{"formula": "tin diffusion along the CSL heterointerface of Cu(111) and β-phase Si3N4(0001)", "case": "matched at 9:1 surface cells, rotated by 0°, Si3N4 strained by -0.3% and -0.3%", "xc": "DFT-PBEsol", "remark": "the same calculation in r2SCAN missed its lab check; an idealized interface; may depend on the cell's width", "migration energy of the Sn interstitial or interstitialcy along [-101] [eV]": 2.39, "migration energy of the Sn interstitial or interstitialcy along [1-21] [eV]": 2.39}